DFT results

| Formula | Symmetry | Case | Theory | Remark | Result |
|---|---|---|---|---|---|
| ZrSiO4 (zirconium silicate) | I41/amd, no. 141 | fluorine atom occupying an oxygen lattice site adjacent to hydrogen in an interstitial position (F_O–H_i), -1 charge state, S = 1/2, symmetry close to C1 | PBEsol on HSE06 geometries | - | integrated spin density summed over all F sites 0.02 electrons; integrated spin density summed over all H sites 0.04 electrons; integrated spin density summed over all O sites 0.18 electrons; integrated spin density summed over all Si sites 0.04 electrons; integrated spin density summed over all Zr sites 0.72 electrons |
| InGaZnO4 (IGZO) | P2/m, no. 10 | tungsten atom occupying an indium lattice site adjacent to fluorine in an interstitial position (W_In–F_i), row-ordered Ga/Zn, charge state +1, S = 1/2, at the In site coordinated by 6 O (average distance 2.19 Å), approximately Cs symmetry | PBEsol on HSE06 geometries | sensitive to the k-mesh | integrated spin density summed over all F sites 0.00 electrons; integrated spin density summed over all Ga sites 0.01 electrons; integrated spin density summed over all In sites 0.08 electrons; integrated spin density summed over all O sites 0.27 electrons; integrated spin density summed over all W sites 0.64 electrons; integrated spin density summed over all Zn sites 0.01 electrons |
| monoclinic HfO2 | P21/c | Nb on Hf's site next to interstitial F, charge -1, spin 1/2, about C1 symmetry | hybrid DFT (HSE06) | - | integrated spin density summed over all F sites 0.01 electrons; integrated spin density summed over all Hf sites 0.02 electrons; integrated spin density summed over all Nb sites 0.80 electrons; integrated spin density summed over all O sites 0.17 electrons |
| rutile titanium dioxide | P42/mnm, no. 136 | fluorine atom occupying an oxygen lattice site adjacent to a fluorine atom occupying an oxygen lattice site (F_O–F_O), +1 charge state, S = 1/2, symmetry close to C1 | hybrid DFT (HSE06) | this charge is never the stable one | integrated spin density summed over all F sites 0.00 electrons; integrated spin density summed over all O sites 0.04 electrons; integrated spin density summed over all Ti sites 0.96 electrons |